Calculated properties

Formula & Case & Method & Remark & Segregation energy at the most favorable site relative to the corresponding bulk NiAl site, negative if segregating [eV] \\
\hline
S substituting for Al at the Σ5 (310)[001] symmetric tilt grain boundary in CsCl-type NiAl & 1.29 solute atoms per nm² & RPBE & not checked against measurements & -1.41 \\